Calculated properties

| crystal | space group | case | functional | average nearest-neighbor outward relaxation at the defect site [Å] | largest displacement of a host atom [Å] |
|---|---|---|---|---|---|
| tetragonal aluminum thiophosphate (AlPS4) | I-4, no. 82 | neutral point defect Al_P, supercell of 30 atoms | r²SCAN | 0.134 | 0.399 |
| trigonal Al3 Ga1 In2 N6 | P3m1, no. 156 | neutral point defect v_N (site 6 of 6), supercell of 36 atoms | GGA-PBE | -0.081 | 0.167 |
| rhombohedral Au1 Pd1 | R-3m, no. 166 | neutral point defect Pd_Au, 32-atom supercell under -0.5% (0001) biaxial strain ({111} of the parent cubic lattice) | GGA-PBEsol | -0.016 | 0.020 |
| rhombohedral C1 Si9 | R3m, no. 160 | neutral point defect v_Si (site 8 of 9), supercell of 40 atoms | GGA-PBEsol | -0.277 | 0.343 |
| cubic SrTiO3 | Pm-3m | neutral Ti vacancy, 40-atom cell | LDA | 0.069 | 0.127 |
| trigonal Nb2 S3 Se1 | P3m1, no. 156 | neutral point defect v_Se, supercell of 24 atoms | PBE+D3(BJ) | 0.148 | 0.370 |
| tetragonal C1 Ge1 Si2 | P-4m2, no. 115 | neutral point defect v_C, supercell of 32 atoms | GGA-PBEsol | -0.198 | 0.326 |
| InAl2PAs2 | Cm | neutral As vacancy, 30-atom cell | GGA-PBE | -0.167 | 0.479 |
| cubic gallium nitride | - | neutral point defect v_Ga, supercell of 32 atoms | r²SCAN | 0.186 | 0.186 |
| Mo2GaC MAX phase | - | neutral point defect v_Ga, supercell of 32 atoms | r²SCAN | 0.003 | 0.045 |
| ScInN2 | C2/m | neutral Sc vacancy (site 2 of 2), 24-atom cell | GGA-PBE | 0.171 | 0.185 |
| WMo3Se2Te6 | P3m1 | neutral Mo vacancy (site 1 of 3), 36-atom cell | rev-vdW-DF2 | -0.088 | 0.108 |
| triclinic Pb7 S5 Te2 | P-1, no. 2 | neutral point defect v_Pb (next to 6 S), supercell of 28 atoms | GGA-PBEsol | 0.137 | 0.171 |
| trigonal C3 Hf1 Ta2 | P-3m1, no. 164 | neutral point defect v_Hf, supercell of 24 atoms | GGA-PBE | 0.055 | 0.086 |
| monoclinic Br3 Cl3 Ru2 | Pm, no. 6 | neutral point defect v_Cl (site 4 of 6), supercell of 32 atoms | PBE+D3(BJ) | 0.107 | 0.170 |
| Ti7NbN8 | C2/m | neutral N vacancy (site 3 of 4), 32-atom cell | GGA-PBEsol | 0.059 | 0.073 |